DFT results

| crystal | symmetry | method | nearest-neighbour Mn–Ge distance [Å] | nearest-neighbour Ca–Mn distance [Å] |
|---|---|---|---|---|
| CaMn4Ge6 | I-42m | DFT-r2SCAN | 2.38 | 3.25 |